Simulation summary

With DFT-r2SCAN, we obtain for a Sn dopant on a Se site in zinc selenide (ZnSe) (neutral charge state, spin magnetic moment 2 μB) (remark: rough, as its electronic state depends on the k-points; rough, as a distortion around the defect is nearly unstable) a minimum principal value of the onsite force-constant tensor Φii of the tin atom of 4.1 eV/Å², a Sn self-force constant in the principal direction of intermediate stiffness of 6.0 eV/Å² and a maximum principal value of the onsite force-constant tensor Φii of the tin atom of 9.1 eV/Å².